Ba2Bi in I4/mmm by r²SCAN => ΔEf -1.00 eV per atom
Sc2AsPO6 in R3m by SevenNet-0 (machine-learned potential) => ΔEf -2.47 eV per atom
FeAlGe in P4/nmm by rev-vdW-DF2 (remark: doubtful: it includes the strain energy of another functional's geometry) => ΔEf -0.28 eV per atom
AuIn in Cmcm by HSE (remark: doubtful: it includes the strain energy of another functional's geometry) => ΔEf -0.24 eV per atom [observed: AuIn (phase not stated): formation enthalpy -10.8 kcal/mol (298.15 K)]
RbAuTe in P63/mmc by GGA-PBEsol => ΔEf -0.63 eV per atom
AgNbSe3 in Cmcm by r²SCAN => ΔEf -0.65 eV per atom
Cs2AgPbCl6 in Fm-3m by vdW-DF3-opt1 => ΔEf -1.52 eV per atom
FeCoNi6 in Fm-3m by r²SCAN+rVV10 => ΔEf -0.06 eV per atom
AgAlSiTe2Se2 in C2 by MACE-MPA-0 (machine-learned potential) => ΔEf -0.39 eV per atom
Mg2LaInSi in I4mm by r²SCAN => ΔEf -0.45 eV per atom
ordered PbSe0.375Te0.625 in P2/m by DFT-LDA (remark: doubtful: it includes the strain energy of another functional's geometry) => ΔEf -0.38 eV per atom
La3W2N6 in I4/mmm by GGA-PBEsol => ΔEf -1.26 eV per atom
Nb2Se3 in P3m1, freestanding sheet, 1 layer thick by PET-OMAD-S (machine-learned potential) (remark: doubtful: it includes the strain energy of another functional's geometry) => ΔEf -0.87 eV per atom
HfSn4S9Se in Cm, freestanding sheet, 1 layer thick by MACE-MPA-0 (machine-learned potential) (remark: doubtful: it includes the strain energy of another functional's geometry) => ΔEf -0.58 eV per atom
Co4AgSe8 in F-43m by r²SCAN => ΔEf -0.27 eV per atom
Cs5CuBi2 in R-3m by GGA-PBEsol => ΔEf -0.31 eV per atom
In6GaP3As4 in R3m by GGA-PBEsol => ΔEf -0.21 eV per atom
Ga4B2As3Sb3 in P3m1 by r²SCAN => ΔEf 0.10 eV per atom
Hf2ZrN in Cmmm by HSE (remark: doubtful: it includes the strain energy of another functional's geometry) => ΔEf -0.99 eV per atom
Ag5F6 in C2/m by r²SCAN (remark: doubtful: it includes the strain energy of another functional's geometry) => ΔEf -1.19 eV per atom
BaAuSn3 in I4mm by PET-MAD-S 1.6 (machine-learned potential) => ΔEf -0.55 eV per atom
Ca4AuZn in P4/mmm by HSE (remark: doubtful: it includes the strain energy of another functional's geometry) => ΔEf -0.32 eV per atom
CrRh2 in Cmcm by r²SCAN+rVV10 => ΔEf -0.01 eV per atom
Sr2CuO2ClI in I4mm by GGA-PBEsol => ΔEf -2.02 eV per atom